Simulation summary

| Crystal | Symmetry | Functional | Result |
|---|---|---|---|
| Cu2Au7Al2 | C2/m | r²SCAN | L* (CIELAB colour) 84; a* 6; CIELAB b* 11; chroma in the CIE L*a*b* colour space 13 |
| VFe4Ir | F-43m | r²SCAN with spin–orbit coupling | magnetization due to electron spin 1.34 T |